| Crystal | Case | Theory | Remark | Result |
|---|---|---|---|---|
| gas-phase ion-pair formation e⁻ + Mo(NtBu)2(OH)2 → Mo(NtBu)2(OH)⁺ + OH⁻ + e⁻ | - | PBE0-D3(BJ)//ωB97X-D3(BJ) | not checked against measurements | thermodynamic energy threshold E_thr at 0 K 9.66 eV |
| Al(Me-amd)(C2H5)2* → Al(Me-amd)(C2H5)* + C2H5* on the Al/Rh-terminated RhAl(110) surface | Me-amd: N,N'-dimethylacetamidinate | RPBE//rev-vdW-DF2 | the reactant is unbound in this method, so this means little; the top lies below the separated reactants or products | intrinsic activation energy of the surface step, from the adsorbed reactant -0.02 eV |
| the gas-phase oxidative addition W(CO)5 + Si2H6 → W(SiH3)2(CO)5 | - | r2SCAN-D4//ωB97X-D3(BJ) (ωB97X-V for some structures) | the same calculation in ωB97M-V missed its lab check on activation energies | activation enthalpy at 298 K relative to the separated reactants on the singlet surface -19.4 kJ/mol |
| single Ni adatom at an A step (with a square microfacet) of Ru(0001) | - | transition-state theory on RPBE with PBEsol's prefactor | the same calculation in r2SCAN+rVV10 missed its lab check on barriers | jump rate per path parallel to the step at its foot, 25 °C 18 s⁻¹; jump rate per path parallel to the step at its foot, 100 °C 3800 s⁻¹; jump rate per path parallel to the step at its foot, 250 °C 1.7e+06 s⁻¹; jump rate per path parallel to the step at its foot, 400 °C 5.1e+07 s⁻¹ |
| an isolated pair of neutral Ti and I atoms | lowest electronic state found, the interaction energy over the bare nuclei's repulsion | scalar-relativistic r2SCAN | not checked against measurements; r2SCAN's free Ti atom has a configuration that isn't the lowest in CCSD(T) | screening function φ(1 Å) 0.0107; screening function φ(1.1 Å) 0.00788; screening function φ(1.2 Å) 0.00573; screening function φ(1.3 Å) 0.00423; screening function φ(1.4 Å) 0.00307; screening function φ(1.5 Å) 0.00220 |
| gas-phase dissociative ionization e⁻ + PtMe3 → PtMe2⁺ + CH3 + 2 e⁻ | - | CCSD(T)//ωB97X-D3(BJ) | not checked against measurements | thermodynamic energy threshold E_thr at 0 K 9.66 eV |
| 3C-carborundum | Ir_C defect, defect charge +1, carrier-phonon scattering not included | HSE06 (partly with r2SCAN force constants) + T-matrix and Boltzmann transport | the same calculation in r2SCAN missed its lab check on dopants that give free carriers; the defect's scattering is probably a little low; rough, as it's largely extrapolated to long waves; from a small supercell, whose images affect the defect strongly | κph (T = 300 K, n_def = 1 × 10²¹ cm⁻³) 41.1 W m⁻¹ K⁻¹ |
| Cl-terminated Si0.5Ge0.5(100)-(2×1) surface with one Cl per dimer atom | etch step (*Si)SiCl3 → *SiCl + SiCl2(g) (SiCl2 leaving; once the site has reacted with 2 HCl), 1.22 nm^2 surface supercell | r2SCAN+rVV10 | this method missed its lab check on barriers; includes the strain of a crowded layer; one random arrangement of the alloy | kinetic barrier 1.64 eV; barrier for the reverse step, starting from the adsorbed products 0.52 eV |